DFT results

We ran rev-vdW-DF2 on a (0001)-oriented trigonal Ag2 Cl6 Hf1 surface (P-31m) and found that its ionization potential is 7.0 eV.
When cubic Cl6 Rb2 Si1 (Fm-3m) is calculated with r2SCAN+rVV10, the hole mass in the heaviest direction is 2.12 mₑ, the holes' distance to the next band at their edge is 0.00 eV, the electrons' least distance to the next band, among the states near their edge is 3.14 eV and the holes' least distance to the next band, among the states near their edge is 0.00 eV.
We ran r2SCAN's harmonic phonons, and in part a learned potential's expansion of a structure that it relaxed and DFT didn't on rhombohedral F6 Ni1 Zn1 (R-3) and found that its zero-point shift of the gap, with r2SCAN's phonons is -459 meV, its shift of the gap at 300 K from the static crystal's, with r2SCAN's phonons is -616 meV and its change of the gap with temperature near 300 K, with r2SCAN's phonons is -0.947 meV/K.
We ran the study of a defect (r2SCAN, against HSE06's band edges) on a hydrogen interstitial defect in trigonal La1 N5 Th3 (P3m1) and found that its defect's formation energy in mid-gap, under the growth that favours it is 0.28 eV.
When trigonal ordered Na₀.₅Li₀.₅BaVO₄ (P-3m1) is calculated with r²SCAN, the electronic permittivity by r2SCAN is 3.34.
When Al impurity in Cu at 600 °C and −0.9 GPa is calculated with VASP (PBE) (remark: positive pressure is hydrostatic tension), the exchange barrier is 0.588 eV, the solute's relaxation volume is 3.19 Å³, the activation energy of the solute's diffusion is 1.91 eV and the log10 of the solute's D in cm²/s is -12.77.
We ran r²SCAN on a (221)-oriented B2 CoGa surface (Pm-3m) and found that its work function is 4.6 eV.
When the (01-12) surface of AuAlO2 (R-3m) is calculated with r²SCAN, the ionization potential is 4.7 eV.